DFT results

Task: estimate the DFT-PBEsol result for Hf4MnCu (space group P4/mmm) (+1% uniaxial strain along [100]).
Answer: calculated band gap 0.0 eV

Task: estimate the HSEsol result for TaReTe4 (space group Pmma).
Answer: calculated band gap 0.8 eV

Q: What does DFT-HSE06 give for Ta4Mo3Ir (space group Pmmm) ((001) biaxial strain, ε = +0.8%)?
A: The calculated band gap is 0.0 eV.

Q: What does TASK give for AgAu3Ga4O8 (space group R-3m)?
A: The calculated band gap is 1.1 eV.

Q: What does HSE12 give for ScSbS (space group P4/nmm) (remark: doubtful)?
A: The calculated band gap is 0.4 eV.

Task: estimate the DFT-PBEsol result for cubic Laves phase NbCr2 ([110] axis strained uniaxially by +1%).
Answer: calculated band gap 0.0 eV

Task: estimate the HISS result for L21 GdAg2In (under +4.5% shear between [110] and [001]).
Answer: calculated band gap 0.0 eV

Q: What does HSE06+D3 give for C6H9N3Se2 (space group P21)?
A: The calculated band gap is 2.1 eV.

Task: estimate the DFT-r2SCAN result for Ba4La4Sb3As (space group Amm2).
Answer: calculated band gap 0.0 eV

Task: estimate the DFT-PBEsol result for Ti5Mo4 (space group P-3m1) ((10-10) biaxial strain, ε = -1.2%).
Answer: calculated band gap 0.0 eV

Task: estimate the optB88-vdW result for Ba4Pt (space group Pm-3m) (-0.75% biaxial strain in the (001) plane).
Answer: calculated band gap 0.0 eV

Q: What does r2SCAN+D3(BJ) give for AsFCl2 (space group Cm) (remark: doubtful: it relaxed to a cell whose proportions differ from the given one's by over 8%)?
A: The calculated band gap is 4.2 eV.

Q: What does DFT-HSE06 give for Ni3GeSe4 (space group Fmm2)?
A: The calculated band gap is 0.0 eV.

Q: What does DFT-HSE06 give for RbZnAs (space group P63/mmc)?
A: The calculated band gap is 1.0 eV.

Task: estimate the DFT-PBEsol result for Zr3GaN (space group Cmcm) ([001] axis strained uniaxially by +2%).
Answer: calculated band gap 0.0 eV

Q: What does DFT-HSE06 give for CrTa4NbC6 (space group P2/m)?
A: The calculated band gap is 0.0 eV.